DFT results

PBEsol run on SiO2 (R32), (10-10) surface, 4.6 Å film finished: surface energy γ = 1.10 J/m² [experimental value: SiO2 (quartz, P3121): surface energy = 1.03 J/m² ((10-10) face)]